* monoclinic magnesium vanadium chloride MgV₂Cl₆ (C2/m, monoclinic), nanosheet, 2 monolayers: PBEsol+DMFT (remark: not the ground state) largest lasting moment of a d shell in the paramagnet 2.970 μB, largest instantaneous moment of a d shell 3.046 μB
* AlHf₂C MAX phase(112̄0) slab (P6₃/mmc, hexagonal), film thickness 6.5 Å: DFT-PBEsol work function 3.30 eV